First-principles data

PBEsol ΔSCF on r2SCAN+rVV10 geometries run on pristine (0001) facet of β-phase Si3N4, C atom (in C5H5Mg; bonded to H and 2 C, and to N of the surface) of reacted MgCp2 (split into C5H5Mg (on N and Si) and C5H5 (on Si)), adsorbed at a surface density of 0.67 × 10¹⁴ per cm² (remark: not checked against measurements; the surface is metastable, as it has a lower form; other products may be lower) finished: core-level C 1s binding-energy shift (relative to C bonded to H, 2 C and Mg in gaseous MgCp2) = 1.58 eV
PBE0-D3(BJ)//ωB97X-D3(BJ) run on the reactant complex of the gas-phase protolysis Co(tmeda)Cl2 + (CH3)2NNH2 → Co(CH3N(CH3)NH)(tmeda)Cl + HCl, quartet; tmeda: tetramethylethylenediamine (remark: not checked against measurements) finished: enthalpy at 298 K relative to the separated reactants = -62.0 kJ/mol
B3LYP-D4/C-PCM run on the first transition state in the aqueous cleavage of the Si-N bond of Si(NHSiH3)(NH2)2-NH2 (a cluster model of silicon nitride) by F⁻ with NH4⁺, 3 further explicit waters, etchant at 1 mol/L, its parts already together, associative path; at this point: Si-F forms finished: Si-N distance (bond to the leaving group) = 1.864 Å, magnitude of the imaginary frequency = 116 cm-1, Si-F distance (forming bond) = 2.322 Å, angle between the forming bond and the bond to the leaving group = 75 degrees
r²SCAN run on diamond-cubic Ge, P–B defect pair (P_Ge–B_Ge), at the measured lattice, charge 0, C3v symmetry, local vibrational mode: the 3rd highest of 4, 2-fold degenerate finished: share of the mode's kinetic energy (on the defect's P) = 0.76, share of the mode's kinetic energy (on a Ge 2.46 Å from the defect's P, the highest in share of 3 such) = 0.05, share of the mode's kinetic energy (on a Ge 2.46 Å from the defect's P, the 2nd highest in share of 3 such) = 0.05, share of the mode's kinetic energy (on a Ge 2.46 Å from the defect's P, the 3rd highest in share of 3 such) = 0.05
r2SCAN with HSE06 band edges run on tetragonal PbTiO3, Ca-for-Ti substitution (Ca_Ti), optimal growth conditions for doping, Ca at -5.89 eV and Ti at -8.05 eV on a chemical-potential scale where the pure elements are 0 (remark: not converged with the cell's size; not checked against measurements) finished: formation energy with Fermi level at valence band top (charge 0) = 2.82 eV, formation energy with Fermi level at valence band top (charge -2) = 3.43 eV, formation energy with Fermi level in mid gap = 0.38 eV
r²SCAN run on wurtzite AlN, vanadium-for-Al substitution, spin magnetic moments of 0 and 1 μB in charge states +2 and +1, respectively (remark: such values missed their lab check) finished: relaxation energy (charge +2, from the geometry of charge +1) = 0.70 eV, Huang Rhys factor (charge +2, from the geometry of charge +1) = 8.0, effective phonon energy (charge +2, along the +2/+1 configuration coordinate) = 81 meV, relaxation energy (charge +1, from the geometry of charge +2) = 0.73 eV, Huang Rhys factor (charge +1, from the geometry of charge +2) = 8.5, effective phonon energy (charge +1, along the +2/+1 configuration coordinate) = 79 meV
HSE06 run on diamond cubic Si in Fd-3m, Ni–In defect pair (Ni_i–In_Si), charge 0, spin 1/2, about Cs symmetry, nucleus: Si with 4 Si at 2.34 to 2.36 Å, 4.51 Å from the atom with the most spin, mean of 2 alike (remark: rough, as it's sensitive to the k-mesh; the isotropic part lacks core polarization) finished: isotropic ²⁹Si hyperfine coupling a = -6.59 MHz, axial ²⁹Si hyperfine coupling b (A∥ = a + 2b) = -1.82 MHz
HSE06 run on HfSiO4 in I41/amd, Co-for-Hf substitution (Co_Hf), charge -2, spin 3/2, about Cs symmetry, nucleus: Co with 6 O at 2.05 to 2.33 Å, part of the defect and with the most spin finished: net spin on the atom (in its Voronoi cell) = 2.809 electrons, net s spin on the atom (in its PAW sphere) = 0.009 electrons, net p spin on the atom (in its PAW sphere) = 0.010 electrons, net d spin on the atom (in its PAW sphere) = 2.776 electrons